Computed values

| Formula | System | Theory | Remark | Shortest bond length O-In [Å] | Longest bond length O-In [Å] | Bond length O-Xe (to the adsorbate) [Å] |
|---|---|---|---|---|---|---|
| C-type (bixbyite) In2O3(111) without adsorbates | surface O atom (bonded to 3 In, and to Xe of the adsorbate; 0.1 Å above the adsorbate-free surface's top heavy atom) beside reacted XeF2 (split into FXe (on O) and F (on In)), adsorbed at a surface density of 0.56 × 10¹⁴ per cm² | r2SCAN+rVV10 | other products may be lower | 2.27 | 2.33 | 2.10 |